V_O–S complex near the a-SiO2/a-InGaZnO4 interface, model 2, at a depth of 2.3 Å in amorphous InGaZnO4 from interface 1 by r2SCAN (remark: one site in one model; shallow levels aren't counted; includes a wider rearrangement of the stack) => stable charge state at the a-InGaZnO4 VBM 2 e, equilibrium defect charge in the n-type limit, EF = EC of amorphous InGaZnO4 0.00 e